rutile-type GeO2(110) slab with 8.4 HBr per nm² adsorbed on its originally bare surface, 1.07 nm² surface cell | r²SCAN+rVV10 (remark: a rebuilt layer, which a real surface needn't reach; from a provisional projection; sensitive to the slab's thickness) | ⟨ICOHP⟩ of H–O bonds, added H bound to 1 O: -9.14 eV | mean H-O bond order (ICOBI) for added H bonded to 1 O: 0.74